Calculated properties

According to rev-vdW-DF2, a parallel bilayer of BN in Ab Ab stacking (under a vertical pressure of 2 GPa, sites lettered from the bottom, anions in capitals) (remark: not checked against measurements; sensitive to the choice of valence shells) has an energy (enthalpy) relative to Ab Bc stacking of 43.96 meV per unit cell and a vertical distance between the nearest atomic planes of adjacent layers of 3.384 Å.